## MgMnSbO$_{6}$ (P$\bar{3}$1c, No. 163), calculated at 600 K
r2SCAN+U results
median free path (heat carriers): 11 nm
median speed (heat carriers): 3.5 km/s
median lifetime (heat carriers): 3.2 ps

## D019 Ti3In (P63/mmc), at 300 K
r²SCAN results
median free path (heat carriers): 24 nm
median speed (heat carriers): 2.7 km/s
median lifetime (heat carriers): 8.9 ps

## BaAs (P$\bar{6}$2m, No. 189), calculated at 300 K
r2SCAN+rVV10 results
median free path (heat carriers): 23 nm
median speed (heat carriers): 1.8 km/s
median lifetime (heat carriers): 11 ps

## YAuSe2 (Pmn21), at 300 K
r2SCAN+rVV10 results
median free path (heat carriers): 3.3 nm
median speed (heat carriers): 1.6 km/s
median lifetime (heat carriers): 2.3 ps

## Ba2MgSi2O7 (C2/c), at 300 K
r²SCAN results
median free path (heat carriers): 28 nm
median speed (heat carriers): 2.7 km/s
median lifetime (heat carriers): 9.6 ps

## Cu2BS3 (Cc), at 600 K
r²SCAN results
median free path (heat carriers): 58 nm
median speed (heat carriers): 3.1 km/s
median lifetime (heat carriers): 16 ps

## CaCr2O4 (Pnma), at 300 K
r2SCAN+U results
median free path (heat carriers): 52 nm
median speed (heat carriers): 4.5 km/s
median lifetime (heat carriers): 9.6 ps

## ScSbO$_{4}$ (P2$_{1}$/c, No. 14), calculated at 600 K
r²SCAN results
median free path (heat carriers): 27 nm
median speed (heat carriers): 4.1 km/s
median lifetime (heat carriers): 5.8 ps

## Ca$_{3}$MoO$_{6}$ (P2$_{1}$/c, No. 14), calculated at 300 K
r²SCAN results
median free path (heat carriers): 9.9 nm
median speed (heat carriers): 3.3 km/s
median lifetime (heat carriers): 3.0 ps

## Ca$_{5}$Si$_{2}$N$_{6}$ (C2/m, No. 12), calculated at 300 K
r²SCAN results
median free path (heat carriers): 2.6 nm
median speed (heat carriers): 2.7 km/s
median lifetime (heat carriers): 1.1 ps

## AgCuAl2S4 (I-42m), at 600 K
r²SCAN results
median free path (heat carriers): 6.4 nm
median speed (heat carriers): 2.7 km/s
median lifetime (heat carriers): 2.2 ps

## ZrGe2 (Cmcm), at 600 K
r²SCAN results
median free path (heat carriers): 11 nm
median speed (heat carriers): 2.6 km/s
median lifetime (heat carriers): 4.6 ps